diamond-structure Si (Fd-3m) in which Mn replaces 0.781% of the atoms (N_Mn = 3.9×10²⁰ cm⁻³) (periodically doped with neutral impurities, r2SCAN cell parameters from before doping) was studied in r2SCAN (remark: not checked against measurements), where its calculated energy gap change attributable purely to doping-induced lattice strain equals 0.002 eV.